DFT results

[a dielectric-dependent hybrid with spin–orbit coupling] junction between LaScO₃ and CaZr₀.₇₅Ti₀.₂₅O₃ on CaZr₀.₇₅Ti₀.₂₅O₃(001) (remark: this method failed a lab check: barrier for electrons): conduction band step from LaScO₃ to CaZr₀.₇₅Ti₀.₂₅O₃ = -1.58 eV
[a dielectric-dependent hybrid with spin–orbit coupling] Ba0.5Pb0.5SnO3/YInO3 on YInO3(001) (remark: this method failed a lab check: barrier for electrons): conduction band step from Ba₀.₅Pb₀.₅SnO₃ to YInO₃ = 1.70 eV
[r2SCAN+rVV10] TiO₂(100) (P4₂/mnm) covered by trigonal CaMg₂N₂(0001): work of separation (WoS) = 1.00 J m⁻², smallest cross-interface atomic separation = 2.03 angstrom, interfacial dipole shift = -1.93 eV
[r2SCAN+rVV10 with HSE06 band edges] film of olivine-type BeAl₂O₄(100) on orthorhombic GeSe(100): valence band step from GeSe to BeAl₂O₄ = -3.22 eV, conduction band step from GeSe to BeAl₂O₄ = 3.86 eV